DFT results

* NiAl(110) (clean surface), surface Ni atom (bonded to 6 Al and 4 Ni, and to 2 C of the adsorbate; 0.1 Å above the adsorbate-free surface's top heavy atom; one of 2 alike) beside intact adsorbed C2H2, coverage 1.08 × 10¹⁴ cm⁻²: RPBE ΔSCF on r2SCAN+rVV10 geometries (remark: its lab check passed, but had no case like this) Ni 2p3/2 BE (vs. E_F, one-point calibration to experiment) 852.57 eV, ΔBE(Ni 2p3/2) vs. the substrate peak -0.31 eV
* pristine NiSi(010) in the Pnma setting with b as the smallest lattice parameter, surface Ni atom (bonded to 4 Si, and to Cl of the adsorbate; 0.2 Å above the adsorbate-free surface's top heavy atom) beside reacted AlMe2Cl (split into CH3AlCl (on Ni and Si) and CH3 (on Si)), coverage 0.89 × 10¹⁴ cm⁻²: PBEsol ΔSCF on r2SCAN+rVV10 geometries (remark: its lab check passed, but had no case like this; the thin slab distorts; the surface is metastable, as it has a lower form; its calibration, in a metal, may not carry over; other products may be lower) Ni 2p3/2 BE (vs. E_F, one-point calibration to experiment) 852.78 eV